Simulation summary

monoclinic ZrO2 (space group P21/c), Ti-for-Zr substitution next to an Y-for-Zr substitution, charge 0, spin 1/2, about C1 symmetry, nucleus: Zr with 7 O at 2.01 to 2.35 Å, 2.19 Å from the atom with the most spin; DD-PBE0 on HSE06 geometries (remark: a lower, rearranged state exists); ⁹¹Zr nuclear quadrupole coupling constant (NQCC) -37.0 MHz; atomic spin population (Voronoi partitioning) -0.014 electrons